Computed values

Within PBEsol on HSE06 geometries, the oxygen-zirconium pair (O$_{i}$–Zr$_{La}$) in A-La$_2$O$_3$ (charge 0, spin 1/2, about Cs symmetry, nucleus: La with 7 O at 2.28 to 2.78 Å, 5.51 Å from the atom with the most spin) (remark: this charge is never the stable one; the isotropic part lacks core polarization) is found to have a ¹³⁹La isotropic hyperfine coupling constant of 7.83 MHz and an anisotropic ¹³⁹La hyperfine coupling constant b (A∥ = a + 2b) of 1.22 MHz.